DFT results

VW3S2Se6 [P-6m2]
functional: r2SCAN+D3(BJ)
maximum site-projected spin moment: 1.059 Bohr magnetons